Calculated properties

K2LiAlH6 (space group Fm-3m)
functional: GGA-PBEsol
static k value: 9.0

TiTaInC (space group P-6m2)
functional: HSE
calculated electronic band gap: 0.00 eV

bcc SF6 (space group Im-3m), at 8 GPa
functional: LDA
min. optical phonon freq. at Γ (imag. as negative): -119.2 cm-1

B2 rhodium aluminide, (111) biaxial strain, ε = +2%
functional: GGA-PBEsol
remark: without LO-TO splitting
highest Γ-point phonon frequency: 305 cm-1

Ba4AsBr2Cl3 (space group Imm2)
functional: HSE
highest Γ-point phonon frequency of the simulation cell: 162.6 cm-1
mixing energy relative to Ba4AsBr5 and Ba4AsCl5 in the Immm structure: 7.202 meV per atom

Eu2CdBi2 (space group Cmc21)
functional: r²SCAN
formation energy: -0.87 eV per atom

MgYSn2 (space group P4/mmm), shear strain of +1.5% between the [001] and [110] directions
functional: GGA-PBEsol
min. optical phonon freq. at Γ (imag. as negative): 85.67 cm-1

Na3ReO4 (space group I-42m)
functional: r²SCAN
theoretical density: 4.735 g cm⁻³
average nearest-neighbor distance ⟨dNN⟩: 2.016 Å
cell parameter a: 5.644 Å
unit cell dimension c: 7.028 Å
mean Na-site bond distance (CN = 4): 2.351 Å

spinel nickel germanate, pressure: 16 GPa
functional: HSE
cell volume per atom: 9.3 Å3/atom

CoSn2I6 (space group C2/m)
functional: r2SCAN+rVV10
mean Sn-site bond distance (CN = 6): 3.159 Å

Hf2ZrAgN (space group P4/mmm)
functional: r²SCAN
formation energy: -0.79 eV per atom

Rb2SeCl4IBr (space group I4mm), (110) biaxial strain, ε = +2.4%
functional: r²SCAN
remark: without LO-TO splitting
highest Γ-point phonon frequency: 263 cm-1

RuIr5 (space group Cmmm)
functional: PBEsol+DMFT
largest persistent d-electron local moment in the paramagnet: 0.129 Bohr magnetons
largest instantaneous d-shell magnetic moment: 1.568 Bohr magnetons
quasiparticle mass renormalisation: 1.040

Sn2Ge3Se2Te2S (space group Cm)
functional: GGA-PBEsol
remark: doubtful: the cell and its end members may not have kept one structure
mixing energy relative to Sn2Ge3Se2Te3 and Sn2Ge3Se2S3 in the Cm structure: 21.79 meV per atom

SrPbF6 (space group R-3), +4.5% shear strain between [1-100] and [11-20]
functional: r2SCAN+rVV10
calculated direct band gap: 4.566 eV

TaP (tantalum phosphide) (space group I41md), -2.4% uniaxial strain parallel to [001]
functional: PET-MAD-S 1.6 (machine-learned potential)
cell volume per atom: 15.5 Å3/atom

In3Al4P6As (space group R3m)
functional: RS-DDH
calculated electronic band gap: 1.90 eV

Ti3Co (space group Immm)
functional: GGA-PBEsol
speed of sound (shear waves, polycrystal): 3.092 km/s
Debye temperature from elastic constants: 424.6 K

NaLuTe2 (space group P-3m1)
functional: PET-OMat-S (machine-learned potential)
compression modulus: 30 GPa

Sr6Cu2AuBi3 (space group Immm), using the Ca6Cu2AuBi3 cell parameters
functional: HISS
calculated direct band gap: 0.574 eV

LiO (lithium peroxide) (space group P-62m), +1% uniaxial strain parallel to [1-100]
functional: r²SCAN
E_strain: 0.253 meV per atom
σ (uniaxial, tension positive): 1.747 GPa

KAg2Sb (space group Fm-3m)
functional: GGA-PBEsol
cell volume per atom: 22.5 Å3/atom

Cd2HgZnS4 (space group P3m1)
functional: HSE
cell volume per atom: 24.2 Å3/atom

Rb4Au4Se2TeS (space group Imm2), pressure: 4 GPa
functional: MACE-MPA-0 (machine-learned potential)
cell volume per atom: 29.1 Å3/atom